DFT results

DFT-HSE06 gives YbMnF6 (space group No. 2) a max. abs. magnetic moment per Mn atom (within atomic spheres) of 3.31 μ_B and a max. abs. magnetic moment per Yb atom (within atomic spheres) of 0.98 μ_B.
DFT-r2SCAN predicts that CaLaAuSi3 (space group No. 69) has an average volume per atom of 22.0 Å³ per atom.
DFT-r2SCAN gives LaIrF6 (space group No. 225) a formation energy from the elements of -2.92 eV/atom.
DFT-HSE06 gives KNaMgTe2 (space group No. 119) a computed smallest direct gap of 2.68 eV, a computed band gap including spin-orbit coupling of 2.40 eV and a computed direct gap Eg,dir with spin-orbit coupling included of 2.49 eV.
r2SCAN+rVV10 gives C16H10AuN6NaS6 (space group P21/c) a band-gap shift per unit pressure of -62.9 meV/GPa, a computed volume deformation potential of the band gap aV of 0.78 eV, a computed dE_g^dir/d ln V of 0.78 eV and a bulk modulus of 12.4 GPa.
r2SCAN+rVV10 predicts that Rb4Ta2S11 (space group No. 29) has an average atomic basin volume of rubidium from Bader analysis of 27.7 Å3, an average atomic basin volume of tantalum from Bader analysis of 11.9 Å3 and an average atomic basin volume of sulfur from Bader analysis of 29.7 Å3.
r2SCAN+rVV10 gives Rb2Na2PaSe4 (space group C2/m) an average atomic basin volume of rubidium from Bader analysis of 30.4 Å3, an average atomic basin volume of sodium from Bader analysis of 9.4 Å3, an average atomic basin volume of protactinium from Bader analysis of 22.4 Å3 and an average atomic basin volume of selenium from Bader analysis of 42.8 Å3.
r2SCAN+U gives BaNi2F6 (space group P-31m) a Ni atomic magnetic moment μ(Ni) of 1.75 μ_B and a F atomic magnetic moment μ(F) of 0.06 μ_B.
DFT-r2SCAN predicts that Zn2TiON2 (space group No. 36) has an average volume per atom of 12.1 Å³ per atom.
r2SCAN+rVV10 gives YAu2Te3 (space group No. 12) a principal EFG component Vzz at the Y site of -2.56 ×10²¹ V/m² and an yttrium electric field gradient (EFG) asymmetry parameter of 0.31.
r2SCAN+U shifted to the HSE06 gap gives Mn3TeO6 (space group No. 148) a zero-frequency electronic refractive index of 1.93, a clamped-ion dielectric permittivity ε(∞) of 3.74, an optical constant n at 589 nm of 1.98, an optical anisotropy Δn in the long-wavelength limit of 0.005, a refractive-index anisotropy at 589 nm of 0.004 and a photon energy at which the direct absorption coefficient reaches 1 μm⁻¹ of 3.16 eV.
DFT-r2SCAN predicts that Ti(TeO3)2 (space group P21/c) has an O 2p orbital occupancy per atom of 5.0 and a centre of gravity of the occupied O 2p states with respect to the top of the valence band of -2.35 eV.
DFT-r2SCAN gives SrMg2GaGe (space group No. 107) a Sr 4d contribution to N(EF) in states per eV per Sr atom of 0.26, a Ga 4s contribution to N(EF) in states per eV per Ga atom of 0.024, a Ga 4p contribution to N(EF) in states per eV per Ga atom of 0.60, a Ge 4s contribution to N(EF) in states per eV per Ge atom of 0.018 and a Ge 4p contribution to N(EF) in states per eV per Ge atom of 0.20.
DFT-HSE06 gives La3CuAl2O9 (space group No. 164) a computed bandgap of 2.45 eV.
r2SCAN+U predicts that MgVSi2O6 (space group No. 15) has a band-gap shift per unit pressure of -7.0 meV/GPa, a computed volume deformation potential of the band gap aV of 0.86 eV, a computed dE_g^dir/d ln V of 0.88 eV, a fractional change in magnetic moment per fractional change in volume of 0.21 and a bulk modulus of 122 GPa.
DFT-r2SCAN gives Cu2InGaS4 (space group No. 121) a bulk modulus B of 80 GPa.
DFT-r2SCAN gives Au4Zn3Al (space group I4/mmm) an interband contribution to ε2 at 0.5 eV of 34, an interband contribution to ε2 at 0.75 eV of 24, an interband contribution to ε2 at 1 eV of 17, an interband contribution to ε2 at 1.25 eV of 11, an interband contribution to ε2 at 1.5 eV of 15 and an interband contribution to ε2 at 2 eV of 20.
DFT-r2SCAN predicts that Ag3In (space group Pmmn) has an average atomic basin volume of silver from Bader analysis of 18.3 Å3 and an average atomic basin volume of indium from Bader analysis of 18.5 Å3.
DFT-r2SCAN predicts that CsBe2PuF8 (space group No. 155) has a μ_0M_s of 0.29 T.
DFT-r2SCAN gives ScHf5Ru4 (space group No. 123) a density of states at the Fermi energy of 0.31 per eV per atom.
DFT-r2SCAN predicts that Rh6ZnAl5 (space group No. 65) has a mean imaginary part of the interband dielectric function from 800 to 2500 nm of 19.
r2SCAN shifted to the HSE06 gap predicts that TlNpSbO6 (space group No. 74) has an a-axis refractive index at 589 nm of 2.12, a n (E ∥ b, λ = 589 nm) of 2.16 and a refractive index along the c axis at 589 nm of 2.12.
DFT-r2SCAN gives Au8Sn2Bi (space group C2/m) an average atomic basin volume of gold from Bader analysis of 21.0 Å3, an average atomic basin volume of tin from Bader analysis of 18.6 Å3 and an average atomic basin volume of bismuth from Bader analysis of 24.1 Å3.
r2SCAN+rVV10 predicts that Ba2BiTe (space group Cmcm) has an average atomic basin volume of barium from Bader analysis of 30.7 Å3, an average atomic basin volume of bismuth from Bader analysis of 52.1 Å3 and an average atomic basin volume of tellurium from Bader analysis of 57.4 Å3.
DFT-r2SCAN predicts that LaRhSi (space group No. 198) (remark: metallic, and in good metals electrons carry most of the heat) has an electronic thermal conductivity from the Wiedemann–Franz law at 300 K of 10 W/(m·K), a bulk-to-shear modulus ratio of 5.54, a vl of 4.38 km s⁻¹, a vt of 1.67 km s⁻¹, an average speed of sound of 1.90 km s⁻¹, a Debye temperature TD of 202 K and a glass limit of κ_lat of 0.55 W/(m·K).
DFT-r2SCAN gives Sc4MgAg3 (space group No. 47) a bulk modulus B of 77 GPa.
DFT-r2SCAN gives NASICON-type RbSn2(PO4)3 a computed smallest direct gap of 4.54 eV and a computed band gap including spin-orbit coupling of 4.54 eV.
DFT-r2SCAN gives La2IrCuGe4 (space group Amm2) a minimum copper–germanium bond distance d_min of 2.37 angstrom, a minimum iridium–germanium bond distance d_min of 2.42 angstrom and a minimum lanthanum–germanium bond distance d_min of 3.19 angstrom.
DFT-r2SCAN predicts that Co2Ni9Pd (space group P4/mmm) has a minimum cobalt–nickel bond distance d_min of 2.43 angstrom, a nearest-neighbour Ni–Ni distance of 2.44 angstrom and a minimum nickel–palladium bond distance d_min of 2.52 angstrom.
DFT-r2SCAN gives Sc2Au2In (space group No. 127) a C11 of 161 GPa, a C12 of 87.1 GPa, a C13 of 78.8 GPa, a C33 of 138 GPa, a C44 of 57.1 GPa and a C66 of 52.7 GPa.
DFT-r2SCAN predicts that LaAu3Si (space group No. 107) has a width of the hyperbolic frequency range of 0.00 eV and a mean imaginary part of the interband dielectric function from 800 to 2500 nm of 31.
DFT-r2SCAN gives La4PtSn3 (space group No. 25) a Sn 5s orbital occupancy per atom of 1.3, a barycentre of the filled part of the Sn 5s band referenced to the Fermi energy of -7.24 eV, a Sn 5p orbital occupancy per atom of 2.8 and a barycentre of the filled part of the Sn 5p band referenced to the Fermi energy of -1.95 eV.